When SrRhSn3 in I4mm is calculated with DFT-r2SCAN, the reflectance (450 nm) is 53 %, the reflectance (550 nm) is 50 %, the reflectance (633 nm) is 51 % and the reflectance (650 nm) is 52 %. When MnAu2F8 in P21/c is calculated with r2SCAN+U shifted to the HSE06 gap, the refractive index at long wavelengths is 1.79, the electronic permittivity is 3.21, the refractive index at 589 nm is 1.92, the birefringence at long wavelengths is 0.318, the birefringence at 589 nm is 0.443 and the onset of direct absorption at 1 per μm is 2.66 eV. We ran DFT-r2SCAN on Hf4Ru3Pd in Pmmm, #47 and found that its wavelength (dip in reflectance) is 440 nm and its reflectance (dip in reflectance) is 42 %. When ordered KHg0.5Zn0.5As in P-6m2, #187 is calculated with r2SCAN+rVV10, the nearest neighbours (Hg–As) is 2.54 Å, the nearest neighbours (Zn–As) is 2.54 Å and the nearest neighbours (K–Zn) is 3.53 Å.